{"formula": "germanium (100)-(2×1) with a single hydrogen on each dimer atom", "case": "etch step (*Ge)2GeF2 + F(g) → (*Ge)GeF3 + *Ge• (F• breaking the Ge-Ge back bond; once the site has reacted with 1 HF), surface unit cell of 1.28 nm²", "xc": "r2SCAN+rVV10", "remark": "its electronic state is in doubt; the saddle covers only part of the step; the saddle may be that of another motion", "zero-point correction to the activation barrier (from the start of the path) [eV]": -0.01, "zero-point correction to the transition-state energy (relative to the separated reactants) [eV]": 0.03}
{"formula": "non-crystalline SiO2 with 4.1 F atoms per square nanometre", "case": "etch step (*O)2SiF2 + CF3(g) → (*O)SiF2• + *OCF3 (CF3• breaking the Si-O back bond, from the O side; once the site has reacted with 1 HF), starting geometry around one Si atom: Si-F bonds of 1.56 and 1.57 Å, Si-O bonds of 1.60 and 1.60 Å, in a cell of 1.45 nm²", "xc": "r2SCAN+rVV10", "remark": "one patch of a glass that a learned potential made; one site of one small amorphous model; the surface is metastable, as it has a lower form", "zero-point correction to the activation barrier (from the adsorbed state) [eV]": -0.06}